{"formula": "RhGeTe4", "sg": "Cmc2_1", "xc": "r2SCAN+rVV10", "DOS at E_F [per eV per atom]": 0.30}
{"formula": "Pt5RhSe12 (platinum rhodium selenide)", "sg": "C2/m", "xc": "r2SCAN+rVV10", "plasma frequency ω_p [eV]": 1.88, "Fermi-surface rms average of v_F [×10⁵ m/s]": 3.77, "resistivity–mean free path product (ρλ) [×10⁻¹⁶ Ω m²]": 54.4, "min. plasma freq. [eV]": 1.33, "ω_p,max [eV]": 2.11, "ρ_0λ along the best axis [×10⁻¹⁶ Ω m²]": 43.7}
{"formula": "RhHf3S6 (rhodium hafnium sulfide)", "sg": "R-3", "xc": "r2SCAN", "plasma frequency ω_p [eV]": 1.46, "Fermi-surface rms average of v_F [×10⁵ m/s]": 2.31, "resistivity–mean free path product (ρλ) [×10⁻¹⁶ Ω m²]": 57.9, "min. plasma freq. [eV]": 1.22, "ω_p,max [eV]": 1.57, "ρ_0λ along the best axis [×10⁻¹⁶ Ω m²]": 50.3}
{"formula": "Mn(PO4)F", "sg": "P2_1/c", "xc": "r2SCAN+U", "CBM effective mass [mₑ]": 3.20}
{"formula": "Sr2InWO6 (strontium indium tungsten oxide)", "sg": "P2_1/c", "xc": "r2SCAN+U", "n(O 2p) per atom summed over filled states": 5.1, "VBM-referenced center of mass of the occupied O 2p partial DOS [eV]": -4.26}
{"formula": "Rh2PdSi2 (rhodium palladium silicide)", "sg": "P4/mbm", "xc": "r2SCAN", "avg. Bader charge (Rh) [e]": -0.77, "avg. Bader charge (Pd) [e]": -0.19, "avg. Bader charge (Si) [e]": 0.87}
{"formula": "Ca2TiMoO6 (calcium titanium molybdenum oxide)", "sg": "P-1", "xc": "HSE06", "calculated direct gap E_g^dir [eV]": 1.50}
{"formula": "C14H20CuN4O12Zn", "sg": "P-1", "xc": "r2SCAN+rVV10", "45 component of the elastic stiffness tensor in Voigt notation [GPa]": -0.9, "46 component of the elastic stiffness tensor in Voigt notation [GPa]": 2.5, "56 component of the elastic stiffness tensor in Voigt notation [GPa]": -0.4}
{"formula": "Hf2Ni3Au intermetallic", "sg": "P4mm", "xc": "r2SCAN", "plasma frequency ω_p [eV]": 4.01, "Fermi-surface rms average of v_F [×10⁵ m/s]": 4.99, "resistivity–mean free path product (ρλ) [×10⁻¹⁶ Ω m²]": 15.9, "min. plasma freq. [eV]": 3.05, "ω_p,max [eV]": 4.42, "ρ_0λ along the best axis [×10⁻¹⁶ Ω m²]": 13.2}
{"formula": "C3H15Mo3N3S4", "sg": "P-1", "xc": "r2SCAN+rVV10", "CBM effective mass [mₑ]": 12.00}
{"formula": "SrScPuO6", "sg": "P-31c", "xc": "r2SCAN", "ratio of bulk to shear moduli (K/G)": 2.31, "longitudinal speed of sound [km/s]": 4.89, "sound velocity v_T (shear mode) [km/s]": 2.56, "average sound velocity [km/s]": 2.87, "characteristic Debye temperature Θ [K]": 345, "lower limit of lattice thermal conductivity [W/(m·K)]": 0.91}
{"formula": "C2H6N6", "sg": "P21/c", "xc": "r2SCAN+rVV10 shifted to the HSE06 gap", "static refractive index n(0)": 1.71, "ε_∞": 2.91, "589 nm refractive index": 1.73, "Δn (long-wavelength limit)": 0.208, "refractive-index anisotropy at 589 nm": 0.224, "Abbe number V_d": 41}